{"compound": "Ti2Co2Pt", "space_group": "Cmcm, No. 63", "method": "r2SCAN", "main component Vzz of the EFG tensor at Ti [×10²¹ V/m²]": 0.73, "ηQ(Ti)": 0.92, "magnitude of e²qQ/h at the Ti site [MHz]": 4.37, "position of the highest-frequency peak in the titanium NQR spectrum [MHz]": 0.850, "main component Vzz of the EFG tensor at Co [×10²¹ V/m²]": -2.30, "ηQ(Co)": 0.71}
{"compound": "Sc3Hg4Cd", "space_group": "R-3m, No. 166", "method": "r2SCAN", "main component Vzz of the EFG tensor at Cd [×10²¹ V/m²]": 5.99, "ηQ(Cd)": 0.00}